DFT (PBE) run on CdMg2PI2Cl [P4/mmm, #123], +2% uniaxial strain along [001] finished: atomic volume = 27.3 Å^3/atom
DFT-LDA run on LaLiSb2O7 [I-4m2, #119], -3% biaxial strain in the (001) plane (remark: doubtful) finished: hole effective mass (harmonic mean over directions) = 1.271 m0